Calculated properties

| Compound | Case | Method | Remark | Arrhenius activation energy of molecular desorption at 250 °C [eV] | log10[k_des,mol (s⁻¹)] at 150 °C | log10[k_des,mol (s⁻¹)] at 250 °C | log10[k_des,mol (s⁻¹)] at 350 °C | log10[k_des,mol (s⁻¹)] at 450 °C |
|---|---|---|---|---|---|---|---|---|
| F-terminated amorphous SiO2 (4.1 F nm⁻²) | tricarbonyl(trimethylenemethane)ruthenium adsorbed, 1.45 nm² supercell | transition-state theory on HSE06-D3(BJ)//r2SCAN+rVV10 | not checked against measurements; one patch of a glass that a learned potential made; the slab has a lower form | 0.66 | 9.4 | 10.9 | 11.9 | 12.6 |